Calculated properties

1. tetragonal rutile SnO2, manganese at the tin position: HSE06 nearest-neighbour distance dNN of Mn (neighbour: O), charge +1 1.84 angstrom, Mn dopant offset from the lattice site at q = +1 0.15 angstrom, nearest-neighbour distance dNN of Mn (neighbour: O), charge 0 1.94 angstrom, Mn dopant offset from the lattice site at q = 0 0.00 angstrom, nearest-neighbour distance dNN of Mn (neighbour: O), charge -1 1.95 angstrom, Mn dopant offset from the lattice site at q = -1 0.00 angstrom
2. rutile (TiO2), manganese in an interstitial position: HSE06 nearest-neighbour distance dNN of Mn (neighbour: O), charge +7 1.79 angstrom, nearest-neighbour distance dNN of Mn (neighbour: O), charge +4 1.81 angstrom, nearest-neighbour distance dNN of Mn (neighbour: O), charge +3 1.81 angstrom, nearest-neighbour distance dNN of Mn (neighbour: O), charge +2 1.92 angstrom, nearest-neighbour distance dNN of Mn (neighbour: O), charge +1 1.92 angstrom